| Crystal | Method | Remark | Work function of the parted electrode [eV] | Unrelaxed work of separation [J/m²] |
|---|---|---|---|---|
| W3Hf on top of a-Al2O3 | r2SCAN meta-GGA | a learned potential made the glass | 3.64 | 2.76 |
| Tl3Lu on top of a-ZrO2 | r2SCAN meta-GGA | a learned potential made the glass | 3.35 | 1.66 |
| Rh3Sr on top of a-Al2O3 | r2SCAN meta-GGA | a learned potential made the glass | 2.45 | 1.81 |
| CaNi on top of a-Al2O3 | r2SCAN meta-GGA | a learned potential made the glass | 2.71 | 2.23 |
| BeNi on top of a-Al2O3 | r2SCAN meta-GGA | a learned potential made the glass | 4.28 | 2.21 |
| BaIn on top of a-Al2O3 | r2SCAN meta-GGA | a learned potential made the glass | 2.26 | 1.83 |
| GaMo on amorphous ZrO2 | r2SCAN meta-GGA | a learned potential made the glass | 4.24 | 1.10 |
| Be3Ir on top of a-Al2O3 | r2SCAN meta-GGA | a learned potential made the glass | 3.96 | 3.16 |
| Al3Mn on top of a-ZrO2 | r2SCAN meta-GGA | a learned potential made the glass | 4.19 | 1.85 |
| AlV on top of a-Al2O3 | r2SCAN meta-GGA | a learned potential made the glass | 4.18 | 1.51 |
| Ru on top of a-ZrO2 | r2SCAN meta-GGA | a learned potential made the glass | 4.56 | 2.04 |
| Ru3Ca on top of a-HfO2 | r2SCAN meta-GGA | a learned potential made the glass | 2.69 | 2.44 |